Q: What does DD-PBE0 on HSE06 geometries give for an O vacancy adjacent to a Ti-on-Hf substitution in zircon-type HfO4Si (charge -2, spin 1, about Cs symmetry, nucleus: Ti with 6 O at 2.21 to 2.55 Å, part of the defect and with the most spin) (remark: transition-metal guests' couplings missed their lab check; the orbital term is left out, and may be large)?
A: The axial component of the ⁴⁷Ti hyperfine tensor, (A∥ − a_iso)/2 is -5.96 MHz.

Task: estimate the HSE result for a Ti-on-Al substitution adjacent to a Li-on-Al substitution in 2H-AlN (charge -2, spin 1/2, about Cs symmetry, nucleus: Ti with 4 N at 1.86 to 2.16 Å, part of the defect and with the most spin) (remark: transition-metal guests' couplings missed their lab check; the orbital term is left out, and may be large).
Answer: axial component of the ⁴⁷Ti hyperfine tensor, (A∥ − a_iso)/2 15.9 MHz

Q: What does PBEsol on HSE06 geometries give for a H interstitial defect adjacent to a Ti-on-Hf substitution in ferroelectric orthorhombic HfO2 (charge 0, spin 1/2, about C1 symmetry, nucleus: Ti with 7 O at 2.08 to 2.34 Å and 1 H at 2.30 Å, part of the defect and with the most spin) (remark: transition-metal guests' couplings missed their lab check; the electron may be partly the host's own; the orbital term is left out, and may be large)?
A: The axial component of the ⁴⁷Ti hyperfine tensor, (A∥ − a_iso)/2 is 15.6 MHz.

Task: estimate the HSE result for a Ti-on-Mg substitution in rock salt MgO (charge +1, spin 1/2, about D4h symmetry, nucleus: Ti with 6 O at 2.01 to 2.09 Å, part of the defect and with the most spin) (remark: transition-metal guests' couplings missed their lab check; the orbital term is left out, and may be large).
Answer: axial component of the ⁴⁷Ti hyperfine tensor, (A∥ − a_iso)/2 17.6 MHz

Q: What does HSE give for a Ti-on-Si substitution adjacent to antisite Si on the N sublattice in beta-N4Si3 (charge +2, spin 3/2, on the N site with 3 Si at a mean 1.74 Å, about Cs symmetry, nucleus: Ti with 5 N at 2.34 to 2.75 Å and 3 Si at 2.56 to 2.66 Å, part of the defect and with the most spin) (remark: transition-metal guests' couplings missed their lab check; the ground state is unsure; the orbital term is left out, and may be large)?
A: The axial component of the ⁴⁷Ti hyperfine tensor, (A∥ − a_iso)/2 is 0.95 MHz.